TiTa₂CN₂ (P6₃/mmc) | r2SCAN meta-GGA | elastic shear modulus 225 GPa | tensile modulus 550 GPa